Computed values

According to HSE, Ga on Sn's site next to N on O's site in rutile SnO2 [P42/mnm] (charge -1, spin 1/2, about C2v symmetry, nucleus: Sn with 6 O at 2.04 to 2.07 Å, 4.76 Å from the atom with the most spin) (remark: the isotropic part lacks core polarization) has a ¹¹⁹Sn isotropic hyperfine parameter of 28.4 MHz and an anisotropic ¹¹⁹Sn hyperfine coupling constant b (A∥ = a + 2b) of 0.72 MHz.